PbB2HfO6 in R-3 was studied in MACE-MPA-0 (machine-learned potential), where its Hill shear modulus equals 46.20 GPa, its Hill-averaged Young's modulus equals 120.8 GPa, its elastic stiffness coefficient c11 equals 219.3 GPa, its elastic stiffness coefficient c12 equals 73.95 GPa, its elastic stiffness coefficient c13 equals 70.10 GPa and its elastic stiffness coefficient c33 equals 118.5 GPa. ZrNbCN in Pmma was studied in HSE, where its near-Fermi-level density of states (DOS, window half-width ≈ 0.2 eV) equals 0.160 states/eV per atom. SrInGa in P3m1 was studied in BEEF-vdW, where its average volume per atom equals 30.5 Å3/atom. Within N12, IrIn2 in Fm-3m (remark: without LO-TO splitting) is found to have a highest Γ-point phonon frequency of 153 cm⁻¹. Within r²SCAN, MgY4Se7 in Cm (+2% uniaxial strain along [010]) (remark: doubtful: the cells may differ in a second way, such as a distortion that only some of them made, so their differences needn't come from the stated change) is found to have a calculated minimum direct band gap of 1.533 eV. GeNb3C3Sn in R3m was studied in HSE, where its min. optical phonon freq. at Γ (imag. as negative) equals -40.21 cm⁻¹. LaYZnGa in Imm2 was studied in GGA-PBEsol, where its near-Fermi-level density of states (DOS, window half-width ≈ 0.4 eV) equals 0.793 states/eV per atom and its max. Γ phonon freq. (computed cell) equals 163.7 cm⁻¹. CuHg2AlS4 in I-4 was studied in rev-vdW-DF2, where its elastic stiffness coefficient c11 equals 82.30 GPa, its elastic stiffness coefficient c12 equals 58.82 GPa, its elastic stiffness coefficient c13 equals 55.19 GPa and its elastic stiffness coefficient c33 equals 76.52 GPa.